Calculated properties

Formula & Case & Method & Remark & Result \\
\hline
hydroxylated α-Al2O3(0001), with 15.3 bridging OH per nm², after adsorbing 2.9 HCl per nm² & 1.37 nm² cell & r2SCAN+rVV10 & - & mean Bader charge (added H bonded to 1 Cl and 1 O) 0.57 e; mean H-O bond length (added H bonded to 1 Cl and 1 O) 1.129 Å; mean H-Cl bond length (added H bonded to 1 Cl and 1 O) 1.640 Å \\
initially bare monoclinic HfO2(-111), after adsorbing 6.9 HCl per nm² & 1.31 nm² cell & r2SCAN+rVV10 & a rebuilt layer, which a real surface needn't reach & mean Bader charge of added Cl bonded to 1 Hf -0.68 e; r(Cl-Hf), average bond length for added Cl atoms bonded to 1 Hf 2.540 Å \\
initially bare Al(111), after adsorbing 3.6 O per nm² & 0.83 nm² cell & r2SCAN+rVV10 & - & average Bader charge of added O at an fcc hollow site, bonded to 3 Al -1.82 e; avg. O-Al bond length (fcc hollow, added O bonded to 3 Al) 1.824 Å \\
α-cristobalite SiO2(101) with 4.9 single silanols per nm², after replacing 3.7 OH per nm² by Cl & 1.63 nm² cell & r2SCAN+rVV10 & - & mean Bader charge of added Cl bonded to 1 Si -0.78 e; r(Cl-Si), average bond length for added Cl atoms bonded to 1 Si 2.027 Å \\
initially bare Ge(100), with buckled dimers (p(2×2)), after adsorbing 3.1 HF per nm² & 1.28 nm² cell & r2SCAN+rVV10 & - & mean Bader charge of added H bonded to 1 Ge -0.26 e; r(H-Ge), average bond length for added H atoms bonded to 1 Ge 1.530 Å \\
InP(110) + 10.9 F/nm² (adsorbed on the bare surface) & A = 1.47 nm² per surface cell & r2SCAN+rVV10 & a rebuilt layer, which a real surface needn't reach & mean Bader charge of added F bonded to 1 P -0.82 e; r(F-P), average bond length for added F atoms bonded to 1 P 1.575 Å \\
reorganized amorphous Ta2O5 surface with OH termination after HF adsorption to a coverage of 0.8 nm⁻² & A = 1.27 nm² per surface cell & r2SCAN+rVV10 & one patch of a glass that a learned potential made & mean Bader charge of added F bonded to 1 Ta -0.71 e; r(F-Ta), average bond length for added F atoms bonded to 1 Ta 1.915 Å \\
Cl-covered Pt(111) at a coverage of 15.0 Cl atoms/nm², starting from the clean surface & A = 0.80 nm² per surface cell & r2SCAN+rVV10 & a rebuilt layer, which a real surface needn't reach; r2SCAN+rVV10's magnetism here may be an artefact & mean net Bader charge on added Cl coordinated to 2 Pt and lying more than 0.6 Å below at least one of them -0.28 e; mean chlorine–platinum bond length for added chlorine that is 2-fold coordinated by platinum and sits over 0.6 Å below at least one of those atoms 2.334 Å \\
Br-covered Ru(0001) at a coverage of 11.9 Br atoms/nm², starting from the clean surface & A = 0.76 nm² per surface cell & r2SCAN+rVV10 & a rebuilt layer, which a real surface needn't reach & mean net Bader charge on added Br coordinated to 2 Ru and lying more than 0.6 Å below at least one of them -0.32 e; mean bromine–ruthenium bond length for added bromine that is 2-fold coordinated by ruthenium and sits over 0.6 Å below at least one of those atoms 2.498 Å \\
HCl/β-Si3N4(10-10) (6.8 molecules nm⁻² adsorbed on the clean surface) & A = 1.32 nm² per surface cell & r2SCAN+rVV10 & a rebuilt layer, which a real surface needn't reach & mean Bader charge of added H bonded to 1 N 0.42 e; r(H-N), average bond length for added H atoms bonded to 1 N 1.013 Å \\
N-covered Mo(110) at a coverage of 14.3 N atoms/nm², starting from the clean surface & A = 0.84 nm² per surface cell & r2SCAN+rVV10 & a rebuilt layer, which a real surface needn't reach & mean Bader charge of added N bonded to 3 Mo -1.25 e; r(N-Mo), average bond length for added N atoms bonded to 3 Mo 1.974 Å \\
initially bare wurtzite ZnO(10-10) in which 3.0 O per nm² have been substituted by S & A = 1.34 nm² per surface cell & r2SCAN+rVV10 & - & mean Bader charge of added S bonded to 3 Zn -0.90 e; r(S-Zn), average bond length for added S atoms bonded to 3 Zn 2.253 Å \\